Computed values

compound & system & functional & remark & result \\
\hline
a-HfO$_2$ (6.7 OH/nm²) & reaction [C6H6N]* + Hf(OiPr)4 → OiPr* + [C6H6N]Hf(OiPr)3 (Hf(OiPr)4 = tetraisopropoxohafnium) at a full inhibitor layer of aniline (bound by aniline + OH* → C6H6N* + H2O; 4.2 per nm²), less one molecule per cell,, 1.19 nm² cell, gas at 10 Pa & transition-state theory on r2SCAN+rVV10 & not checked against measurements; from a constrained structure, not a true saddle; in the adsorbed product the ligand only bridges to the surface; one patch of a glass that a learned potential made; with estimated vibrations & log10 of the reverse rate constant in s⁻¹ at 250 °C 8.9 \\
amorphous SiO2 with 4.1 OH per nm² & reaction O-H* + MoO2Cl2 → O-MoO2Cl* + HCl at a full inhibitor layer of phenylphosphonic acid (bound by PhPO3H2 + OH* → PC6H6O3* + H2O; 3.4 per nm²), 1.45 nm² cell, gas at 10 Pa & transition-state theory on optB88-vdW//r2SCAN+rVV10 & not checked against measurements; a higher saddle may lie on the way; a surface atom is drawn up, over an unknown barrier; an unconfirmed saddle; one patch of a glass that a learned potential made; the slab has a lower form; with estimated vibrations & log10 of the net rate per site in s⁻¹ at 250 °C, for this reaction in the absence of competing ones -13.6; log10 of the net rate per site in s⁻¹ at 400 °C, for this reaction in the absence of competing ones -10.7; log10 of the net rate per site in s⁻¹ at 550 °C, for this reaction in the absence of competing ones -8.9 \\
bare W(110) & reaction C8H10N* + H2 → PhNMe2 + H* at a full inhibitor layer of N,N-dimethylaniline (bound by PhNMe2 → C8H10N* + ½ H2; 2.0 per nm²), 1.48 nm² cell, gas at 10 Pa & transition-state theory on rev-vdW-DF2//r2SCAN+rVV10 & r2SCAN+rVV10 missed its lab check on layers' densities and losses; other bonds change too; the loss may only thin the layer & log10 of the net rate per site in s⁻¹ at 150 °C, for this reaction in the absence of competing ones -19.0; log10 of the net rate per site in s⁻¹ at 250 °C, for this reaction in the absence of competing ones -11.3; log10 of the net rate per site in s⁻¹ at 350 °C, for this reaction in the absence of competing ones -6.4; log10 of the net rate per site in s⁻¹ at 450 °C, for this reaction in the absence of competing ones -4.0 \\
TiN(111), with a full layer of O in the places of the next N, and H on one O in three, carrying the product of O-H* + MoCp2H2 → O-MoH(C5H5)2* + H2 & reaction MoH(C5H5)2* + H2 → MoH2(C5H5)* + CpH, 0.93 nm² cell & rev-vdW-DF2//r2SCAN+rVV10 & not checked against measurements; the precursor's own reaction is doubtful; the reference surface relaxed to a lower form & ΔE, separated reactants → separated products -0.07 eV \\
bare Cu(111) slab & reaction [C2H3O2]* + HfCpCl3 → Cl* + [C2H3O2]Hf(C5H5)Cl2* (HfCpCl3 = trichloro(cyclopentadienyl)hafnium) at a full inhibitor layer of acetic acid (bound by AcOH → C2H3O2* + ½ H2; 6.7 per nm²), 1.48 nm² cell, gas at 10 Pa & transition-state theory on rev-vdW-DF2//r2SCAN+rVV10 & not checked against measurements; with estimated vibrations & Arrhenius activation energy of the reaction from the adsorbed state at 250 °C 1.09 eV; common logarithm of the forward reaction rate coefficient (per second, from the adsorbed state) at 250 °C 2.2; log10 of the reverse rate constant in s⁻¹ at 250 °C -0.8; log10 of the forward rate per site in s⁻¹ at 250 °C, ignoring the reverse reaction -9.0 \\
Ru(0001)-(1×1)-H with H in fcc sites & reaction Ru(tmm)(CO)3 → Ru(CO)3* + tmm* (Ru(tmm)(CO)3 = tricarbonyl(trimethylenemethane)ruthenium), 1.01 nm² cell, gas at 10 Pa & transition-state theory on optB88-vdW//r2SCAN+rVV10 & r2SCAN+rVV10 missed its lab check on sticking probabilities; another reaction may be faster; the saddle may be that of another motion; with estimated vibrations & common logarithm of the forward reaction rate coefficient (per second, from the adsorbed state) at 250 °C -3.8 \\